r2SCAN+D3(BJ) predicts that a 2D slab of Co2AsTe2 (two layers, turned 180°, Te over Co) has an average DOS within approximately ±0.2 eV of the Fermi level of 0.475 states/eV per atom and an interlayer binding energy of the bilayer of 0.447 J/m².
DFT (PBEsol) predicts that a 2D slab of MnSeTe (two layers, parallel, Se over Se) has an average DOS within approximately ±0.2 eV of the Fermi level of 0.505 states/eV per atom, a near-E_F spin polarization of 24.85 % and a maximum site-projected spin moment of 3.095 μ_B.
HSE06+D3(BJ) predicts that a 2D slab of Ti2PSe2 (two layers, parallel, Se over Ti) has an average DOS within approximately ±0.2 eV of the Fermi level of 0.321 states/eV per atom.
rev-vdW-DF2 predicts that a 2D slab of Ta2CSeTe has an average DOS within approximately ±0.2 eV of the Fermi level of 0.190 states/eV per atom.
DFT (LDA) predicts that a 2D slab of NiTe (two layers, turned 180°, Te over a deeper Te) has an average DOS within approximately ±0.2 eV of the Fermi level of 0.813 states/eV per atom.
HSE06+D3(BJ) predicts that a sheet of Ni3GaTe2 has an average DOS within approximately ±0.2 eV of the Fermi level of 0.398 states/eV per atom.
rVV10 gives a sheet of TaSe2 (two layers, turned 180°, Se over Se) an average DOS within approximately ±0.2 eV of the Fermi level of 0.589 states/eV per atom and an interlayer binding energy of the bilayer of 0.337 J/m².